DFT results

We ran r2SCAN on TlCs<sub>3</sub>Cl<sub>4</sub> (Fmm2) and found that its effective mass of electrons is 1.13 m₀. When Bi<sub>2</sub>RbF<sub>7</sub> (Cmm2) is calculated with PBE, the effective mass of electrons is 0.96 m₀. We ran r2SCAN on K<sub>2</sub>GeO<sub>3</sub> (potassium metagermanate) (Cmc2<sub>1</sub>) and found that its effective mass of electrons is 0.48 m₀. We ran r2SCAN on Ca<sub>6</sub>SiN<sub>2</sub>Se (P4/mmm) and found that its effective mass of electrons is 0.38 m₀. We ran r2SCAN on La<sub>2</sub>BaS<sub>4</sub> (I-42d) and found that its effective mass of electrons is 0.83 m₀. We ran r2SCAN on ZrIn<sub>2</sub>Si<sub>3</sub>O<sub>9</sub> (P6<sub>3</sub>/m) and found that its effective mass of electrons is 1.08 m₀. When Mn<sub>2</sub>SrSb<sub>2</sub> (P-3m1) is calculated with r²SCAN+rVV10, the effective mass of electrons is 0.78 m₀. We ran r2SCAN on monoclinic CaGe<sub>2</sub>O<sub>5</sub> and found that its effective mass of electrons is 0.36 m₀. We ran r2SCAN on TiGeO<sub>3</sub> (R-3) and found that its effective mass of electrons is 1.98 m₀. We ran r2SCAN on SnAl<sub>2</sub>S<sub>4</sub> (I422) and found that its effective mass of electrons is 0.31 m₀. We ran r2SCAN on NbSe<sub>2</sub>Br<sub>2</sub> (C2/m) and found that its effective mass of electrons is 0.67 m₀. We ran r2SCAN on LiBeP (P4/nmm) and found that its effective mass of electrons is 0.34 m₀.